Computed values

C_Si near the 4H-SiC(11-20)/SiO<sub>2</sub> interface, 0.9 Å on the 4H-SiC side of interface 1
functional: TASK
remark: one site in one model; one charge is only metastable; the same calculation in HSE06 missed its lab check
(+2/+1) charge transition level above the VBM of 4H-SiC: -0.98 eV
(+1/0) charge transition level above the VBM of 4H-SiC: -0.43 eV
(-1/-2) charge transition level above the VBM of 4H-SiC: 3.14 eV